DFT results

Calculations on ordered Zr$_{0.5}$Ti$_{1.5}$InN (space group P3m1) with r2SCAN yield a formation energy per atom of -1.19 eV atom⁻¹.